crystal & system & functional & remark & result \\
\hline
heavily doped β-Ga$_{2}$O$_{3}$ (C2/m) in which Ge occupies 2.5% of the Ga positions (N_Ge = 9.5×10²⁰ cm⁻³) & periodic array of neutral dopants, site beside 4 O, at the undoped r2SCAN lattice, a competing form, moved to the site beside 6 O, site symmetry m & r²SCAN & not checked against measurements & energy relative to the preferred form with site symmetry m 0.10 eV; mean nearest-neighbor distance of Ge 1.928 Å; shortest nearest-neighbor distance of Ge 1.882 Å; longest nearest-neighbor distance of Ge 1.989 Å; displacement of Ge from the lattice site 0.02 Å \\
β-Ga$_{2}$O$_{3}$ (C2/m) with 2.78% H occupancy of the O sublattice (N_H = 1.6×10²¹ cm⁻³) & periodic array of neutral dopants, site beside 3 Ga (1 of them tetrahedral), at the undoped r2SCAN lattice, lowest competing form, moved to the site beside 3 Ga (2 of them tetrahedral), site symmetry m & r²SCAN & not checked against measurements & energy relative to the preferred form with site symmetry m 0.16 eV; mean nearest-neighbor distance of H 1.958 Å; shortest nearest-neighbor distance of H 1.721 Å; longest nearest-neighbor distance of H 2.433 Å; displacement of H from the lattice site 0.29 Å \\
heavily doped β-Ga$_{2}$O$_{3}$ (C2/m) in which Al occupies 1.67% of the Ga positions (N_Al = 6.3×10²⁰ cm⁻³) & periodic array of neutral dopants, site beside 6 O, at the undoped r2SCAN lattice, a competing form, moved to the site beside 4 O, site symmetry m & r²SCAN & not checked against measurements & energy relative to the preferred form with site symmetry m 0.06 eV; mean nearest-neighbor distance of Al 1.773 Å; shortest nearest-neighbor distance of Al 1.764 Å; longest nearest-neighbor distance of Al 1.799 Å; displacement of Al from the lattice site 0.01 Å \\
hexagonal SiC (4H, P6₃mc) with 1.3×10²¹ N atoms/cm³ occupying 2.78% of the Si positions & periodic array of neutral dopants, site beside 4 C (quasi-cubic), at the undoped r2SCAN lattice, lowest competing form, moved to the site beside 4 C (hexagonal), site symmetry m & r²SCAN & not checked against measurements & energy relative to the preferred form with site symmetry m 0.02 eV; mean nearest-neighbor distance of N 1.808 Å; shortest nearest-neighbor distance of N 1.599 Å; longest nearest-neighbor distance of N 2.431 Å; displacement of N from the lattice site 0.33 Å; magnetic moment per dopant 1 μB \\
β-Ga$_{2}$O$_{3}$ (C2/m) with 2.78% Cl occupancy of the O sublattice (N_Cl = 1.6×10²¹ cm⁻³) & periodic array of neutral dopants, site beside 3 Ga (1 of them tetrahedral), at the undoped r2SCAN lattice, second-lowest competing form, moved to the site beside 3 Ga (2 of them tetrahedral), site symmetry m & r²SCAN & not checked against measurements & energy relative to the preferred form with site symmetry m 0.82 eV; mean nearest-neighbor distance of Cl 2.274 Å; shortest nearest-neighbor distance of Cl 2.251 Å; longest nearest-neighbor distance of Cl 2.319 Å; displacement of Cl from the lattice site 0.14 Å \\